Simulation summary

sodium thioantimonate (P4̄3m) by r2SCAN (remark: doubtful) → mean electron effective mass 0.43 m_e
K₂AgF₃ (potassium silver fluoride) (Immm) by r2SCAN+SOC → mean electron effective mass 0.59 m_e
RbScTe₂ (rubidium scandium telluride) (P6₃/mmc) by r2SCAN → mean electron effective mass 0.68 m_e
Be₂PAt (I4̄2d) by TASK → mean electron effective mass 0.36 m_e
diindium pentatelluride(I) by r2SCAN+D3(BJ) → mean electron effective mass 0.33 m_e
CdGe2Cl6 (C2/m) by LDA → mean electron effective mass 0.66 m_e
Al₆PAs₄Sb (P3m1) by HSE06 → mean electron effective mass 0.38 m_e
Na₃IF₂ (P3̄m1) by SOGGA11 → mean electron effective mass 0.58 m_e
CsNa₂BN₂ (I4/mmm) by PBEsol+D3(BJ) (remark: doubtful) → mean electron effective mass 0.35 m_e
Rb₃BrI₂ (P3̄m1) by r2SCAN → mean electron effective mass 0.36 m_e
KCaScF6 (P-6) by HSE06 (remark: doubtful) → mean electron effective mass 7.56 m_e
Mg₂SiGePSb₃ (P1) by r2SCAN+D3(BJ) → mean electron effective mass 0.38 m_e
CsRb2MnO4 (I-4) by PBEsol → mean electron effective mass 1.28 m_e
NaLiRb₂S₂ (sodium lithium rubidium sulfide) (C2) by LDA → mean electron effective mass 0.27 m_e
Ba2MgTe2Cl2 (I4/mmm) by BLYP → mean electron effective mass 0.35 m_e
Y3Sc2In2N7 (R-3m) by PBEsol → mean electron effective mass 0.40 m_e
GaBiTeSe (Cm) by HISS → mean electron effective mass 0.31 m_e
NaAg₃Br₃I (P4/mmm) by r2SCAN → mean electron effective mass 0.23 m_e
MgAl₂B₂O₇ (R32) by N12 → mean electron effective mass 0.56 m_e
MgIn₂SiO₆ (R3̄) by LDA → mean electron effective mass 0.31 m_e
Zn₈S₆TeSe (Pm) by PBEsol → mean electron effective mass 0.15 m_e
ScAgSSe (R3m) by PBEsol → mean electron effective mass 0.67 m_e
KAlSnO₄ (potassium aluminum tin oxide) (I4̄) by r2SCAN → mean electron effective mass 0.50 m_e
mercury(II) cyanamide (I4̄2d) by PBEsol → mean electron effective mass 0.63 m_e